With PBEsol, we obtain for thallium at the aluminum position (TlAl) in Al4RhSrSi2 (space group P4/mmm) (1 out of 16) an average DOS within approximately ±0.4 eV of the Fermi level of 0.253 states/eV per atom.
With PBEsol+D3(BJ), we obtain for Sn2In4Au3 (space group I-4m2) (remark: doubtful: it includes the strain energy of another functional's geometry) a formation enthalpy of -0.20 eV atom⁻¹.
With LAK, we obtain for the (001) surface of MgS2 (space group Pa-3) (15.2 Å film) a calculated band gap of 3.10 eV.
With LDA, we obtain for zinc at the aluminum position (ZnAl) (13-fold site) in β-Al9Mn3Si (1 out of 18) (remark: doubtful: the moment doesn't fit the electron count, so bands are partly filled on this k-mesh) a net spin magnetic moment per cell of 4.026 μ_B and a highest spin magnetic moment among all atomic sites of 0.931 μ_B.
Calculations on a neutral oxygen self-interstitial (O_{i}) in AgMgSe2O6 (space group C2/m) (supercell size: 30 atoms, reference: pure elements) with mBEEF (remark: doubtful: it includes the strain energy of another functional's geometry) yield a formation enthalpy of -0.49 eV.
Calculations on the (100) surface of AgIn8 (space group I4/mmm) (14.7 Å film) with HSE06 yield a vacuum work function of 3.92 eV.
With HSE06, we obtain for chlorine at the fluorine position (ClF) (2-fold site) in Tl2AgNaF6 (space group R3) (1 out of 18) a calculated max. energy gap near EF of 3.519 eV and a calculated energy gap between occupied and unoccupied states of 3.519 eV.
Calculations on a (10-10) slab of CrLiRb2Br6 (space group P-3m1) (6.3 Å thin film) with MS1 yield an electron affinity χ of 3.32 eV.